Computed values

CrTaC2 (110) (space group P4/mmm, tetragonal), 4.3 Å thick film / v2-sregTM / theoretical VBM–CBM gap 0.00 eV